Calculated properties

HfTiZr2N (Pmmm, No. 47) by RPA@r2SCAN → energy relative to the composition-weighted average of Hf2Zr2N and Ti2Zr2N in their P4/mmm forms -7.052 meV atom⁻¹